First-principles data

rVV10 gives Cl1 S1 Tl3 (C2/m) a cell volume per atom of 31.2 Å³ per atom.
PET-OMAD-S (machine-learned potential) gives Au1 Mg3 Pt2 (P4/mmm) (biaxial ε∥ = +0.75%, (110) plane) an energy relative to the unstrained structure of 0.919 meV per atom and a direction-averaged in-plane stress σip (positive for tension) of 1.224 GPa.
PET-OMat-S (machine-learned potential) predicts that ordered In0.2Ga0.4Al0.4Sb (I-4m2) has a bulk elastic modulus of 43 GPa.
r2SCAN+D3(BJ) gives ordered Al0.5Ga1.5NAs (P3m1) (P = 4 GPa) an electronic density of states near the Fermi level (within about 0.2 eV) of 0.064 states/eV per atom.
r2SCAN+SOC predicts that Au1 Ge1 Zn1 (F-43m) has a cell volume per atom of 18.6 Å³ per atom.
PET-MAD-S 1.6 (machine-learned potential) predicts that C3 Si3 Sn2 (Pm) (biaxial ε∥ = +0.5%, (100) plane) (remark: without LO-TO splitting) has a highest Γ-point phonon frequency of 1068 cm⁻¹.
PBEsol gives BaAu2SnS4 (I222) (remark: doubtful) an average high-frequency dielectric constant of 7.531 and a mean long-wavelength refractive index of 2.744.
SOGGA predicts that Bi1 P2 Rb1 Zn4 (R-3m) has a formation energy from the elements of -0.11 eV per atom.
MACE-MPA-0 (machine-learned potential) predicts that Pb2 Se2 Sn1 Te1 (P3m1) has a cell volume per atom of 31.1 Å³ per atom.
vdW-DF-cx gives Ba1 Ga2 In1 Zn1 (Imm2) a cell volume per atom of 23.7 Å³ per atom.
rSCAN gives Al2 La1 Pt3 (P6/mmm) (remark: doubtful) an electronic density of states near the Fermi level (within about 0.4 eV) of 0.405 states/eV per atom.
r²SCAN gives N4 Nb2 Ta1 Zr1 (Pmm2) an electron-phonon resistivity at 300 K of 33.1 micro-ohm cm.
HSE06 gives SrAgSCl (P4/nmm) (-2.4% uniaxial strain along [001]) a calculated min. direct gap of 2.096 eV.
HSE06 predicts that In1 Ir1 Rh1 Ti1 (F-43m) has a calculated electronic band gap of 0.00 eV.
rVV10 predicts that CuSiS3 (Pmma) has a crystallographic density Dx of 2.966 g/cm3, a mean distance to the closest neighbouring atom of 2.187 angstrom, an a-axis length of 10.34 angstrom, a unit-cell parameter b of 3.462 angstrom, a unit-cell parameter c of 5.878 angstrom and an average distance from S to the nearest atom of 2.165 angstrom.
LDA gives Ge1 K1 Mg3 P4 Rb1 (P2) (ε_[001] = -2.4%, uniaxial) a calculated electronic band gap of 0.68 eV.
PET-OMAD-S (machine-learned potential) gives ordered MgAl1.5In0.5Se4 (R-3m) a cell volume per atom of 22.9 Å³ per atom.
HSE06 predicts that O4 Sc3 Y5 (C2) has a calculated electronic band gap of 0.00 eV.
HSE06 predicts that PdGeF6 (R-3m) has an average electron effective mass of 1.24 m_0.
TM gives Mo1 N1 Zr1 (P4/nmm) an electronic density of states near the Fermi level (within about 0.2 eV) of 0.426 states/eV per atom.
r2SCAN+D3(BJ)-ATM predicts that Ge1 O8 Sb2 Sr1 (C2/m) has an average electron effective mass of 0.39 m_0.
PBEsol gives In2 N3 Sc1 (Imm2) a cell volume per atom of 15.0 Å³ per atom.
PBEsol predicts that tetragonal SrWO4 has a cell volume per atom of 14.4 Å³ per atom.
SG4 gives Ga1 Mg1 Zr2 (P4/mmm) a cell volume per atom of 19.5 Å³ per atom.